crystal; symmetry; system; theory; remark; result
HfNbB4; Cmcm; interstitial H; r2SCAN meta-GGA; -; "binding energy Eb of one inserted H atom -2.16 eV; excess volume of the cell with one added H atom over the pristine cell 2.7 Å³; Δμ_tot of the cell upon incorporation of a single H atom 0.00 Bohr magnetons"
NaSr7Ti8N16; P4mm; interstitial H; r2SCAN meta-GGA; -; "binding energy Eb of one inserted H atom 1.47 eV; excess volume of the cell with one added H atom over the pristine cell 1.7 Å³; Δμ_tot of the cell upon incorporation of a single H atom 0.00 Bohr magnetons"
magnesium hafnium boride MgHfB4; Immm, no. 71; H_i; r2SCAN meta-GGA; -; "binding energy Eb of one inserted H atom -0.82 eV; excess volume of the cell with one added H atom over the pristine cell 2.3 Å³; Δμ_tot of the cell upon incorporation of a single H atom 0.00 Bohr magnetons"
calcium magnesium silicide Ca6Mg21Si2; R3m, no. 160; H_i; r2SCAN meta-GGA; -; "binding energy Eb of one inserted H atom 0.67 eV; excess volume of the cell with one added H atom over the pristine cell -7.6 Å³; Δμ_tot of the cell upon incorporation of a single H atom 0.00 Bohr magnetons"
B2 NiAl; Pm-3m; interstitial H; r2SCAN meta-GGA; -; "binding energy Eb of one inserted H atom -0.77 eV; excess volume of the cell with one added H atom over the pristine cell 3.3 Å³; Δμ_tot of the cell upon incorporation of a single H atom 0.00 Bohr magnetons"
KMo6N9; P-62m; interstitial H; r2SCAN meta-GGA; in a cell of 16 atoms; "binding energy Eb of one inserted H atom 1.34 eV; excess volume of the cell with one added H atom over the pristine cell 0.7 Å³"
nickel platinum silicide NiPtSi2; Pmn21, no. 31; H_i; r2SCAN meta-GGA; in a cell of 16 atoms; "binding energy Eb of one inserted H atom -1.11 eV; excess volume of the cell with one added H atom over the pristine cell 4.0 Å³"
tantalum boride Ta3B2; P4/mbm, no. 127; H_i; r2SCAN meta-GGA; -; "binding energy Eb of one inserted H atom -0.13 eV; excess volume of the cell with one added H atom over the pristine cell 2.5 Å³; Δμ_tot of the cell upon incorporation of a single H atom 0.00 Bohr magnetons"